Computed values

compound  system  method  remark  result
Mg at the Σ11 (113)[1-10] symmetric tilt grain boundary in fcc Ir  one solute atom per 0.86 nm²  PBEsol  only its sign in r2SCAN was checked against measurements  Rice-Wang embrittlement energy per solute atom, signed negative for embrittlers and positive for cohesion enhancers, solute not redistributed after cleavage -1.01 eV
Au solute at the Σ9(221)[1-10] STGB in fcc Cu  1 solute atom per 0.77 nm²  r²SCAN  only its sign was checked against measurements  Rice-Wang embrittlement energy per solute atom, signed negative for embrittlers and positive for cohesion enhancers, solute not redistributed after cleavage -0.32 eV; change in work of separation per unit area (solute left in its as-cleaved position) -0.07 J/m2